Calculated properties

tetragonal Ag3 Mn2 Ni3 (#115) by MACE-MPA-0 (machine-learned potential) → formation energy 0.2 eV/atom
rhombohedral Ge2 Pb1 Si1 (#160) by r²SCAN → density of states within about 0.4 eV of the Fermi level 0.132 states/eV per atom